With r²SCAN+rVV10, we obtain for rhombohedral AgIn3Se8Sn2 (R3m) a reflectance at 450 nm of 29 %, a reflectance at 550 nm of 28 %, a reflectance at 633 nm of 26 % and a reflectance at 650 nm of 26 %.
With DFT (r2SCAN), we obtain for orthorhombic Ni2RhSr2 (Immm) a reflectance at 450 nm of 50 %, a reflectance at 550 nm of 52 %, a reflectance at 633 nm of 52 % and a reflectance at 650 nm of 53 %.
With DFT (r2SCAN), we obtain for orthorhombic Ga3Pd2Rh3 (Immm) a reflectance at 450 nm of 50 %, a reflectance at 550 nm of 57 %, a reflectance at 633 nm of 59 % and a reflectance at 650 nm of 60 %.
Calculations on ScAu8Zn2 (C2/m) with DFT (r2SCAN) yield a reflectance at 450 nm of 61 %, a reflectance at 550 nm of 66 %, a reflectance at 633 nm of 70 % and a reflectance at 650 nm of 70 %.
With DFT (r2SCAN), we obtain for trigonal ordered Hf0.5Zr1.5CS (P3m1) a reflectance at 450 nm of 39 %, a reflectance at 550 nm of 45 %, a reflectance at 633 nm of 48 % and a reflectance at 650 nm of 51 %.
With DFT (r2SCAN), we obtain for orthorhombic Mo2Nb (Fmmm) a reflectance at 450 nm of 59 %, a reflectance at 550 nm of 60 %, a reflectance at 633 nm of 61 % and a reflectance at 650 nm of 62 %.
With DFT (r2SCAN), we obtain for Cu3Si (Pm-3n) a reflectance at 450 nm of 62 %, a reflectance at 550 nm of 67 %, a reflectance at 633 nm of 66 % and a reflectance at 650 nm of 66 %.
Calculations on tetragonal CoSc2Zn (P4/mmm) with DFT (r2SCAN) yield a reflectance at 450 nm of 42 %, a reflectance at 550 nm of 45 %, a reflectance at 633 nm of 43 % and a reflectance at 650 nm of 43 %.